1. TiPbSe3 in Amm2, orthorhombic: PBEsol formation energy -0.67 eV per atom